- polar o-phase (Pca21) HfO2 (001) film with 12 layers of metal ions and vacuum on both sides, polar axis c, bare, faces named by its polarization as cut: r2SCAN+rVV10 (remark: this method missed its lab check; the film left that phase as it relaxed, and what it became depends on the search; the phase may yet survive in DFT; a lower form may have been missed) interlayer relaxation between cation layers 1 and 2 relative to the bulk (numbered from the positive polar surface) 5.4 %, interlayer relaxation between cation layers 2 and 3 relative to the bulk (numbered from the positive polar surface) 4.7 %, interlayer relaxation between cation layers 3 and 4 relative to the bulk (numbered from the positive polar surface) 4.0 %, interlayer relaxation between cation layers 4 and 5 relative to the bulk (numbered from the positive polar surface) 4.2 %, interlayer relaxation between cation layers 5 and 6 relative to the bulk (numbered from the positive polar surface) 3.7 %, interlayer relaxation between cation layers 6 and 7 relative to the bulk (numbered from the positive polar surface) 3.3 %
- vacuum-separated Hf0.5Zr0.5O2 (-111) slab containing 4 cation layers and constructed from the monoclinic structure (space group P21/c), Hf and Zr in alternate planes, bare: r2SCAN+rVV10 (remark: this method missed its lab check) relative change in interlayer spacing from the bulk value for cation layers 1 and 2 (layer 1 at the surface, mean of the two faces) 0.6 %, relative change in interlayer spacing from the bulk value for cation layers 2 and 3 (layer 1 at the surface, mean of the two faces) 0.2 %
- freestanding (100)-oriented antipolar Pbca ZrO2 thin film with a thickness of 6 cation layers, indexed on a 10.1 × 5.3 × 5.1 Å cell, with 1 × (O replaced by 2 Cl) on each face per 27 Å² cell: r2SCAN+rVV10 (remark: not checked against measurements) relative change in interlayer spacing from the bulk value for cation layers 1 and 2 (layer 1 at the surface, mean of the two faces) 0.7 %, relative change in interlayer spacing from the bulk value for cation layers 2 and 3 (layer 1 at the surface, mean of the two faces) 0.1 %, relative change in interlayer spacing from the bulk value for cation layers 3 and 4 (layer 1 at the surface, mean of the two faces) 0.2 %